Within r2SCAN+rVV10 with HSE06 band edges, Si(110) covered by orthorhombic BaTiO<sub>3</sub>(100), lattice match 4 is found to have a VBO (film relative to the substrate) of -2.53 eV and a CBO (film relative to the substrate) of -0.131 eV.
Within r2SCAN+rVV10, R-3 BaSnF6 (01-12)/Pnnm FeSe2 (010) is found to have a work of separation per unit area of 0.563 J m⁻², a shortest nearest-neighbour distance across the interface of 2.09 Å and an interface dipole (ID) of -0.222 eV.
Fm-3m PbS(111) on P-3m1 BaMg2Sb2(0001) was studied in r2SCAN+rVV10 with HSE06 band edges, where its VBO (film relative to the substrate) equals -0.0513 eV and its CBO (film relative to the substrate) equals -0.774 eV.
an Al(110)/CuAlTe<sub>2</sub>(110) stack was studied in r2SCAN+rVV10 (remark: this method failed a lab check: work of separation), where its work of separation per unit area equals 0.803 J m⁻².
Fm-3m Ag(100) on P-31m CaSb2O6(10-12) was studied in r2SCAN+rVV10 with HSE06 band edges (remark: this method failed a lab check: a barrier's change between two metals on one substrate), where its Schottky barrier Φ<sub>n</sub> equals 1.28 eV and its Schottky barrier Φ<sub>p</sub> equals 3.52 eV.
Within r2SCAN+rVV10, Fm-3m Al(100) on Fm-3m SrO(100) is found to have a shortest nearest-neighbour distance across the interface of 1.80 Å and an interface dipole (ID) of 2.91 eV.
an AgAlTe<sub>2</sub>(101)/CaSO<sub>4</sub>(100) stack was studied in r2SCAN+rVV10, where its work of separation per unit area equals 0.244 J m⁻², its shortest nearest-neighbour distance across the interface equals 1.93 Å and its interface dipole (ID) equals 0.562 eV.
the a-HfO<sub>2</sub>–Au<sub>3</sub>Y interface was studied in DFT-r2SCAN (remark: a learned potential made the glass), where its workfunction of the detached gate metal equals 3.40 eV and its unrelaxed work of separation equals 2.12 J m⁻².
Within r2SCAN+rVV10 with HSE06 band edges, BaB<sub>2</sub>Se<sub>6</sub>(001) covered by MoO<sub>3</sub>(100) is found to have a VBO (film relative to the substrate) of -2.64 eV and a CBO (film relative to the substrate) of -2.03 eV.
Within DFT-HSE06, Be2Pb2AsP3 (space group C2) is found to have a min[E<sub>CB2</sub>(k) − E<sub>CB1</sub>(k)] for k near the CBM (HSE06, up to 5 eV) of 0.15 eV.
a fcc Co(100)/ZrMo<sub>2</sub>(100) stack was studied in r2SCAN+rVV10, where its work of separation per unit area equals 4.18 J m⁻², its shortest nearest-neighbour distance across the interface equals 2.43 Å and its ΔΦ (film relative to the substrate) equals 0.830 eV.
Within r2SCAN+rVV10, a FePt(100)/Te(10-10) stack is found to have a shortest nearest-neighbour distance across the interface of 2.62 Å and an interface dipole (ID) of 0.155 eV.